First-principles data

We ran HSE06 hybrid DFT on PbTiO₃ (#160) (on the lattice of BaTiO3) and found that its calculated energy band gap is 3.91 eV. We ran GGA-PBEsol on InSc2BN4 (Cm) (-1.5% biaxial strain in the (010) plane) and found that its calculated energy band gap is 0.88 eV. When ordered ZnS₀.₂₅Se₀.₇₅ (#25) (at 6 GPa) is calculated with DFT-LDA, the calculated energy band gap is 0.00 eV. We ran r2SCAN+rVV10 on Ni₃Ru (#166) and found that its calculated energy band gap is 0.00 eV.